DFT results

At the r²SCAN+rVV10 level, BaYCo2O5 (space group P4/mmm, no. 123) (ISPIN = 1) shows a calculated bandgap of 0.00 eV.

According to GAM, Ir2ZnAl (space group Fm-3m, no. 225) (remark: doubtful) has a DOS within ~0.4 eV of EF of 0.288 states/eV per atom.

At the LDA level, AgF2 (space group Cmce, no. 64) (biaxially strained by +1% in the (010) plane) shows a DOS within ~0.2 eV of EF of 0.566 states/eV per atom, an E_strained − E_unstrained of 1.271 meV per atom and a mean in-plane normal stress in the tension-positive convention of 1.677 GPa.

According to PET-OMat-S (machine-learned potential), Ru2RhAgAl6 (space group Amm2, no. 38) has a mean atomic volume of 14.4 Å³ per atom.

At the AM05 level, Sr4MgTe5 (space group I4/mmm, no. 139) shows an electron effective mass of 0.23 m₀.

According to rev-vdW-DF2, Sn3GeS4Se4 (space group P2/m, no. 10) has a calculated minimum direct band gap of 0.484 eV.

According to PBE+U, Li4BiMn3O8 (space group R-3m, no. 166) has a lattice constant a of 6.294 Å and a lattice parameter c of 15.01 Å.

At the HISS level, VRh8 (space group I4/mmm, no. 139) (at a pressure of 9 GPa) (remark: doubtful: the average over energy may be far from the value at the Fermi level itself, and can even change the other way) shows a DOS within ~0.2 eV of EF of 0.609 states/eV per atom.

At the PBEsol+DMFT level, Y3Pd2Al (space group P4/mmm) shows a largest persistent d-electron local moment in the paramagnet of 0.000 Bohr magnetons, a maximum instantaneous local moment of a d shell of 0.747 Bohr magnetons and an effective mass enhancement of 1.005.

At the rVV10 level, HfTaS2Te2 (space group P3m1, no. 156) shows a mean atomic volume of 25.2 Å³ per atom.

At the rev-vdW-DF2 level, La4SiGeBr4 (space group P2/m) (remark: doubtful) shows a directional harmonic mean hole mass ⟨1/mh*⟩⁻¹ of 0.825 m₀.

At the PBEsol level, Fe6CoSi (space group P4/mmm, no. 123) (biaxially strained by +1.5% in the (110) plane) shows a strain perpendicular to the (110) plane of -1.801 %.

At the r2SCAN level, TaCo2B4 (space group Immm, no. 71) shows an enthalpy of formation of -0.48 eV/atom.

According to HSE06, Ni2Sn3 (space group P-3m1, no. 164) (remark: doubtful: it includes the strain energy of another functional's geometry) has an enthalpy of formation of -0.09 eV/atom.

At the HISS level, Co2Ni2Cu3 (space group Imm2, no. 44) (at a pressure of 16 GPa) shows a DOS within ~0.2 eV of EF of 0.283 states/eV per atom, a spin polarisation near the Fermi level of -30.24 % and a highest spin magnetic moment among all atomic sites of 2.201 Bohr magnetons.

At the PBEsol level, Y2Cu4As5 (space group I4/mmm, no. 139) shows a mean atomic volume of 17.2 Å³ per atom.

According to HSE06, BaCuSO (space group Pmmm) (+0.75% uniaxial strain along [001]) has a calculated bandgap of 0.00 eV.

At the r2SCAN level, Mo4Rh8Co3Ni (space group Cm) (+1% biaxial strain in the (010) plane) shows a calculated bandgap of 0.00 eV.

According to LDA, SrAu2Ga2 (space group P4/nmm) has a mean atomic volume of 20.4 Å³ per atom.

According to SevenNet-l3i5 (machine-learned potential), CoNiPt2 (space group P-6m2, no. 187) has a G_Hill of 66.49 GPa, an E_VRH of 180.6 GPa, an elastic stiffness coefficient c11 of 319.5 GPa, an elastic stiffness coefficient c12 of 208.8 GPa, an elastic stiffness coefficient c13 of 134.4 GPa and an elastic stiffness coefficient c33 of 319.7 GPa.

At the HSE03 level, TaNb5C3Te6 (space group Cm, no. 8) shows a DOS within ~0.4 eV of EF of 0.249 states/eV per atom.

According to rVV10, Co3CuSe4S4 (space group C2/m, no. 12) has a mean atomic volume of 17.6 Å³ per atom.

At the revTPSS level, ordered Sn0.25Si0.75S2 (space group C2, no. 5) (remark: doubtful: it includes the strain energy of another functional's geometry) shows an enthalpy of formation of -0.59 eV/atom.

At the PET-OMat-S (machine-learned potential) level, RuPt2Ni2Ga5 (space group P4mm, no. 99) shows a lowest zone-centre optic mode frequency (negative when imaginary) of 37.39 cm-1.

According to PBEsol, Rb2AsSiH (space group P21/m, no. 11) has an electron effective mass of 0.22 m₀.

According to PBEsol, Mn3Co3Ni2 (space group Immm, no. 71) (biaxially strained by +2% in the (100) plane) has a distance from Mn to its farthest first-shell neighbor of 2.840 Å and a strain perpendicular to the (100) plane of -2.781 %.

According to PBEsol, SrNa2SiTe4 (space group I222, no. 23) has an electron effective mass of 0.36 m₀.

According to PBEsol, ordered Hf0.5Ti0.5O2 (space group P4/nmm, no. 129) has an electron effective mass of 1.11 m₀.

At the LDA level, Bi3Sb2S2 (space group C2/m, no. 12) (remark: doubtful: it includes the strain energy of another functional's geometry) shows an enthalpy of formation of -0.13 eV/atom.

At the PET-MAD-S 1.6 (machine-learned potential) level, OsGaO4 (space group P21/c, no. 14) (biaxially strained by +0.5% in the (100) plane) shows a mean atomic volume of 10.5 Å³ per atom.

According to PET-OMat-S (machine-learned potential), In2Ga3As4Sb (space group R3m, no. 160) has an incompressibility of 50 GPa.

At the r²SCAN+rVV10 level, Ti4Te3SeH4I4 (space group R3m, no. 160) shows a mean atomic volume of 20.4 Å³ per atom.